Calculated properties

Q: What does r2SCAN give for Ti3Cu in P4/mmm?
A: The plasma frequency is 2.94 eV, the rms Fermi velocity is 2.82 ×10⁵ m/s, the resistivity times mean free path is 17.7 ×10⁻¹⁶ Ω m², the lowest plasma frequency is 2.71 eV, the highest plasma frequency is 3.05 eV and the resistivity times mean free path along best axis is 15.8 ×10⁻¹⁶ Ω m².